First-principles data

Task: estimate the r²SCAN+rVV10 result for the reaction O-H* + SiH3Cl → O-SiH2Cl* + H2 on methyl-terminated amorphous SiO2 with residual OH (2.8 Si-CH3 and 1.4 OH per nm²), a model of SiOCH (1.45 nm² supercell) (remark: one patch of a glass that a learned potential made; the slab may have a lower form).
Answer: newly formed Si-O bond length in the product 1.63 Å